DFT results

[DFT (PBEsol)] alpha-Ti in P6_3/mmc: density of states within about 0.2 eV of the Fermi level = 1.046 states/eV per atom
[HSE06@PBE] Al2AsP in R3m, -2.4% biaxial strain in the (0001) plane: computed band gap = 1.79 eV
[r²SCAN+D3(BJ)] Sb4Se3Te3 in P-1: formation energy = -0.19 eV/atom
[optB88-vdW] HfO2 in P42/nmc, +3% uniaxial strain along [100]: lowest optical phonon at the zone centre (negative if imaginary) = -151.9 cm⁻¹
[HSEsol] AlGaO6Y2 in P-6m2: computed band gap = 4.61 eV
[rev-vdW-DF2] Ga3InTe4 in P3m1: computed band gap = 0.15 eV
[vdW-DF-C09] Ba2O9SrTi3 in Cmmm (remark: doubtful): hole mass (harmonic mean over directions) = 1.117 m_e
[r2SCAN meta-GGA] C4MoSi3 in P3m1, +4.5% shear strain between [11-20] and [1-100]: mean distance to the nearest neighbour = 1.891 Å, shortest distance from C to its first shell of neighbours = 1.871 Å, longest distance from C to its first shell of neighbours = 2.120 Å